Within r²SCAN, Al₃Pd₄La₂ (Cmce, orthorhombic) (face: (1 3 1)) is found to have a (131) surface energy (lowest-energy termination) of 1.00 J/m2.